Calculated properties

Compound  Theory  Remark  Reaction energy with each species adsorbed separately [eV]
reaction AlCl2F* → AlCl2* + F* on Al-terminated D023-ZrAl3(110)  RPBE//rev-vdW-DF2  this method puts whole depositions too far uphill  0.21